Calculated properties

Task: estimate the vdW-DF2 result for W(CO)6 adsorbed on Mo(110), with half a layer of O in threefold hollows (2×1) (coverage 0.89 per nm², intact) (remark: at best metastable, as a reacted form is lower in r2SCAN+rVV10).
Answer: shortest bond from adsorbate C to surface Mo 2.17 Å

Q: What does rev-vdW-DF2 give for CH2N adsorbed on Mo/N-terminated β-Mo2N(001)?
A: The shortest C–Mo bond length between adsorbate and surface is 2.23 Å, the shortest N–Mo bond length between adsorbate and surface is 2.13 Å, the adsorbate C–H bond length is 1.10 Å and the adsorbate C–N bond length is 1.41 Å.

Q: What does rev-vdW-DF2 give for cyclic CCCHCHCHCH adsorbed on Si-terminated Mo3Si(110)?
A: The shortest C–Mo bond length between adsorbate and surface is 2.17 Å, the shortest C–Si bond length between adsorbate and surface is 1.90 Å and the longest C-C bond length in the adsorbate is 1.44 Å.

Task: estimate the rev-vdW-DF2 result for CO on Si-terminated tetragonal MoSi2(112) in the presence of preadsorbed oxygen (7.3 × 10¹⁴ atoms/cm²) (1.24 nm² surface supercell) (remark: the surface itself rearranges; the layer rearranges into a lower form than its reference; the layer has a lower arrangement that the search missed; may include a further rebuilding of the surface).
Answer: shortest C–Mo bond length between adsorbate and surface 2.01 Å, shortest C–Si bond length between adsorbate and surface 2.32 Å and adsorbate C–O bond length 1.17 Å